the reaction Ru(C2H5)(Cp)* → Ru(Cp)* + C2H5* on Ru(0001) | harmonic transition-state theory on r²SCAN+rVV10//rev-vdW-DF2 (remark: the same calculation in rev-vdW-DF2 missed its lab check on barriers; no saddle, as the path falls straight to the products) | log10 of the forward rate coefficient in s⁻¹ at 200 °C 10.8 | log10 of the forward rate coefficient in s⁻¹ at 300 °C 11.1 | log10 of the forward rate coefficient in s⁻¹ at 400 °C 11.4 | log10 of the reverse rate constant in s⁻¹ at 300 °C, per site at unit coverages 5.4
reaction RhCp(CO)* → Rh(CO)* + (Cp)* on Rh(211) | harmonic transition-state theory on RPBE//rev-vdW-DF2 (remark: the saddle has no imaginary mode on a rigid slab) | log10 of the forward rate coefficient in s⁻¹ at 200 °C 8.4 | log10 of the forward rate coefficient in s⁻¹ at 300 °C 9.2 | log10 of the forward rate coefficient in s⁻¹ at 400 °C 9.7 | log10 of the reverse rate constant in s⁻¹ at 300 °C, per site at unit coverages 8.6